Computed values

Compound	Space group	Theory	Strongest infrared line [cm-1]	Strongest infrared line's intensity [km/mol]	Total infrared intensity [km/mol]	Highest polar longitudinal frequency [cm-1]
Ba3MgTiWO9	P63mc	r2SCAN	666	2972	13375	826
BaYAgSe2S	Cmcm	r²SCAN+rVV10 and r²SCAN	138	416	1675	279
Se	C2221	r²SCAN+rVV10 and r²SCAN	296	6.20	9.31	298
Cu3VTe2S2	Cmm2	r2SCAN	433	165	393	439
Lu6Ge4O17	P2/c	r2SCAN	741	1678	18363	893
BeSnAsP	Cc	r2SCAN	559	288	1124	575
BaO2	P21/c	r2SCAN	201	215	858	886
SrAl2O(BO3)2	R32	r2SCAN	1278	4730	9001	1408
Ba2LuRuO6	Fm-3m	r²SCAN and HSE06	533	6501	12844	715
Ca3Mn2Si3O12	I41/a	r²SCAN+U and PBEsol+U	812	2969	16744	977
Gd2Ti2O7	Fd-3m	PBEsol	159	4931	19823	687
Mg3HgS4	Pmn21	r2SCAN	338	482	3004	413
Ho2CuGe4O12	P-1	r²SCAN and HSE06	760	2063	12035	908
Sr2PdPtO6	R-3	r2SCAN	554	4554	9819	599
Cs3SiF7	P4/mbm	r2SCAN	706	1160	2739	765
Ba2V2OSe2F2	I4/mmm	r²SCAN and HSE06	428	1357	3143	479
MgBe2P2	P-3m1	r2SCAN	499	1719	3557	571
Ca2NBr	R-3m	r2SCAN	303	2035	2741	501
Rb4YbI6	R-3c	r²SCAN+rVV10 and r²SCAN	95	133	472	119
Ba2AlSbSe5	Cmc21	r²SCAN+rVV10 and r²SCAN	25	593	2822	393
ZnInGaO4	Cmcm	r2SCAN	410	972	4181	746
BaLaAuTeSe2	Cmcm	r²SCAN+rVV10 and r²SCAN	124	316	1141	181
BaNi(SO4)2	C2/m	r²SCAN+U and HSE06	1055	2293	7444	1291
CrV3O9	C2/c	r²SCAN+U and HSE06	814	4054	20599	1057
half-Heusler LiZnAs	-	r2SCAN	333	527	939	361
Ba2Ti6O11N2	Cm	r2SCAN	212	4867	39856	884
AuO	P21/c	r2SCAN	634	277	578	666
Sr2MnN3	P-1	r²SCAN and HSE06	682	1974	6380	852
AgAlCr4Se8	F-43m	r²SCAN and HSE06	321	1219	2735	336
Cu3(SeO3)2Cl2	C2/m	r²SCAN+rVV10 and HSE06	637	1638	5732	837
CuNb3O8	P21/c	r2SCAN	541	2442	21820	849
LiGe2N3	Cmc21	r2SCAN	665	1053	5433	957